First-principles data

Cs₃LuF₆ (space group P2₁/c, No. 14) was studied in DFT (r2SCAN), where its average volume per atom equals 23.4 Å³ per atom.
Within r2SCAN+rVV10, HoCuF4 (space group Cmmm) is found to have an average volume per atom of 13.1 Å³ per atom.
Within r2SCAN+rVV10, RaHfBr₆ (space group R3̄, No. 148) is found to have an average volume per atom of 31.3 Å³ per atom.
ordered Mg₂.₅Cd₀.₅PN (space group P4/mmm, No. 123) was studied in r2SCAN+rVV10, where its average volume per atom equals 14.9 Å³ per atom.
CrV₅O₁₀ (space group P1̄, No. 2) was studied in r2SCAN+U, where its average volume per atom equals 10.2 Å³ per atom.
TiOsGa (space group P6₃/mmc, No. 194) was studied in DFT (PBE), where its average volume per atom equals 15.0 Å³ per atom.
Within DFT (r2SCAN), trinickel aluminide (Ni₃Al) (space group Fm3̄m, No. 225) is found to have an average volume per atom of 11.0 Å³ per atom.
LiTa₂S₄ (space group P6̄m2, No. 187) was studied in DFT (r2SCAN), where its average volume per atom equals 17.7 Å³ per atom.
H3Br4O2Cl (space group P1) was studied in optB86b-vdW, where its average volume per atom equals 22.7 Å³ per atom.
Within r2SCAN+U+rVV10, Sr₃Fe₃O₈ (space group C2/m, No. 12) is found to have an average volume per atom of 12.5 Å³ per atom.
Within DFT (r2SCAN), Li2MnS2 (space group P-3m1) is found to have an average volume per atom of 16.1 Å³ per atom.
Ba₃Mg₂Cd₄Zn₆ (space group I4/mmm, No. 139) was studied in DFT (r2SCAN), where its average volume per atom equals 25.3 Å³ per atom.
Sr4Cu2Fe2O9 (space group C2/m) was studied in r2SCAN+rVV10, where its average volume per atom equals 13.0 Å³ per atom.
Within DFT (PBE), ReRuBe₂Si₂ (space group P4mm, No. 99) is found to have an average volume per atom of 11.6 Å³ per atom.
FeWO₄Cl (space group P4/nmm, No. 129) was studied in r2SCAN+rVV10, where its average volume per atom equals 16.3 Å³ per atom.
Within DFT (r2SCAN), Ba₃Fe₂ReO₉ (space group P6₃/mmc, No. 194) is found to have an average volume per atom of 13.4 Å³ per atom.
Within DFT (r2SCAN), CrMnSn4 (space group P4/nbm) is found to have an average volume per atom of 21.4 Å³ per atom.
Within DFT (r2SCAN), cubic perovskite BaNpO₃ is found to have an average volume per atom of 17.4 Å³ per atom.
Within DFT (r2SCAN), CsAgF₆ (space group R3̄m, No. 166) is found to have an average volume per atom of 18.2 Å³ per atom.
MgZrS₂ (space group P6₃/mmc, No. 194) (spin polarisation off) was studied in DFT (r2SCAN), where its average volume per atom equals 17.7 Å³ per atom.
NiMn₂(BO₃)₂ (space group Pnn2, No. 34) was studied in r2SCAN+U, where its average volume per atom equals 10.0 Å³ per atom.
Within DFT (PBE), TmCoNi₃B₄ (space group Pmn2₁, No. 31) is found to have an average volume per atom of 9.8 Å³ per atom.
Within r2SCAN+rVV10, AgHgSbSe₂S (space group Cmc2₁, No. 36) is found to have an average volume per atom of 25.6 Å³ per atom.
MgUF₆ (space group R3̄, No. 148) was studied in r2SCAN+rVV10, where its average volume per atom equals 14.3 Å³ per atom.